Calculated properties

Q: What does r2SCAN0 give for orthorhombic Sr₂Ba₂SeSTe₂ (No. 25) ((1+1) SL)?
A: The computed band gap is 3.34 eV.

Task: estimate the r²SCAN result for cubic CoTi (No. 221).
Answer: density of states within about 0.4 eV of the Fermi level 0.652 states/eV per atom, spin polarisation near the Fermi level 64.09 % and largest spin moment on one atom 1.365 μB

Q: What does SCAN give for RuO2 (P42/mnm)?
A: The density of states within about 0.4 eV of the Fermi level is 0.584 states/eV per atom.

Task: estimate the HSE06 result for Ti2CuAl3 (P-6m2).
Answer: density of states within about 0.4 eV of the Fermi level 0.269 states/eV per atom